- Fe2Co4ZnSi [R-3m]: WC total magnetic moment per atom 1.25 μ_B/atom
- WReS2Se2 [P-6m2], at 6 GPa: LDA total magnetic moment per atom 0.00 μ_B/atom
- ZrCrN2 [P4/mmm]: PBE total magnetic moment per atom 0.76 μ_B/atom
- Fe4Co5Pt [Cmmm], -0.5% uniaxial strain along [001]: PBEsol total magnetic moment per atom 1.93 μ_B/atom
- Ca2RuCrO6 [P4/mmm]: PBE+U total magnetic moment per atom 0.00 μ_B/atom
- MnNbCl6 [P-31m], same cell size and shape as MnNbBr6: PBE total magnetic moment per atom 0.50 μ_B/atom
- VPtTe4 [P2/m], P = 6 GPa: PBE total magnetic moment per atom 0.27 μ_B/atom
- NaTiSi2O6 [C2/c], +1.5% uniaxial strain along [100], other dimensions held: PBE total magnetic moment per atom 0.10 μ_B/atom
- NiCu [P-6m2]: PBE (remark: doubtful) total magnetic moment per atom 0.00 μ_B/atom
- Ag2FeAlF7 [Imma]: r2SCAN total magnetic moment per atom 0.00 μ_B/atom
- H2InFeO4 [Pm]: r2SCAN (remark: not the ground state) total magnetic moment per atom 0.62 μ_B/atom
- MnFeCoPt [Pmm2]: RPBE total magnetic moment per atom 0.00 μ_B/atom
- HfNb2VO8 [Cmmm], -0.8% uniaxial strain along [001]: PBEsol total magnetic moment per atom 0.22 μ_B/atom
- NaCoO2 [Pmmn], uniaxial strain ∥ [001]: +2%: PBE total magnetic moment per atom 0.50 μ_B/atom
- VAsBr [P3m1], uniaxial strain ∥ [1-100]: +2%: r²SCAN+rVV10 total magnetic moment per atom 0.34 μ_B/atom
- MnFeCoNi [P4mm], same cell size and shape as MnFePdNi: PBEsol total magnetic moment per atom 2.10 μ_B/atom; vs measured: unstrained MnFeCoNi (fcc, Fm-3m): saturation moment per atom = 0.19 μB (as-cast, not at 0 K)